AlGa3P4 (space group P-43m, #215), Re_Ga defect, ordered alloy
functional: HSE
r_min(Re–P), charge state q = -1: 2.30 Å
distance of the Re atom from the lattice site, charge -1: 0.10 Å